Within PBEsol+D3(BJ), F2 I1 K1 in P6$_3$/mmc is found to have a volume of 24.7 Å3/atom.

ZrTaNb in I4mm was studied in LDA (VWN), where its N(E) within ~0.2 eV of E$_F$ equals 1.419 states/eV per atom and its mean carrier speed at the Fermi energy equals 3.474 10⁵ m/s.

Cu1 Lu1 S3 Sn1 in P2$_1$/m was studied in PET-OMAD-S (machine-learned potential), where its formation energy from the elements equals -1.02 eV/atom.

Mg1 O6 P2 in P-31m was studied in DFT (PBEsol), where its formation energy from the elements equals -2.34 eV/atom.

Zn5CdTe5Se in Cm was studied in Stillinger-Weber (force field), where its transverse wave speed c$_T$ in a polycrystalline solid equals 1.999 km/s and its Debye temperature from elastic wave velocities equals 218.9 K.

L12 Pt3Ni in Pm-3m (+2.25% shear strain between [110] and [001]) was studied in DFT (r2SCAN) (remark: without LO-TO splitting), where its highest optical phonon frequency at Γ equals 213 cm-1.

C2 Mg1 O6 Sr1 in R-3 (+2% biaxial strain in the (0001) plane) was studied in DFT (PBEsol), where its lowest ω$_{opt}$(Γ) (< 0 if imaginary) equals 88.98 cm-1, its mean clamped-ion dielectric constant equals 2.772, its mean long-wavelength refractive index equals 1.665 and its optical anisotropy Δn (n$_e$ − n$_o$) equals -0.193.

Within DFT (r2SCAN), Al3 Ge1 In3 Sc3 Sn2 in P-1 is found to have a N(E) within ~0.4 eV of E$_F$ of 0.403 states/eV per atom, a highest Gamma-point phonon wavenumber of the calculated cell of 249.7 cm-1 and an excess enthalpy over a mechanical mixture of Pmmm ScInSnAl and Pmmm ScInGeAl of 5.084 meV atom⁻¹.

Within DFT (PBEsol), F6 Pb1 Ru1 in R-3 is found to have a magnetization M of 0.25 Bohr magnetons per atom.

Within RPA@r²SCAN, Au1 Ni1 Rh1 Ta1 in I-4m2 is found to have a formation energy from the elements of -0.32 eV/atom.

Al1 Hf4 Ni1 in I422 was studied in PET-OMat-S (machine-learned potential), where its Voigt–Reuss–Hill shear modulus equals 24.23 GPa, its VRH Young's modulus equals 67.70 GPa, its elastic modulus C$_{11}$ equals 147.7 GPa, its elastic modulus C$_{12}$ equals 103.9 GPa, its elastic modulus C$_{13}$ equals 90.25 GPa and its elastic modulus C$_{33}$ equals 127.5 GPa.

Within AM05, P1 Ta1 in R3m is found to have a N(E) within ~0.2 eV of E$_F$ of 0.466 states/eV per atom and a mean carrier speed at the Fermi energy of 3.849 10⁵ m/s.

Within DD-PBE0, InGaBP3 in Cm is found to have a calculated VBM–CBM gap of 1.02 eV.

Within AM05, Ag1 Ba1 In2 Zn1 in I4mm is found to have a N(E) within ~0.2 eV of E$_F$ of 0.532 states/eV per atom.

Within DFT-LDA, Ba2 O6 Sn1 Ta1 in P4/mmm (at 16 GPa) is found to have a calculated VBM–CBM gap of 0.00 eV.

Within DFT (r2SCAN), LiIrSSe in R3m is found to have a volume of 21.1 Å3/atom.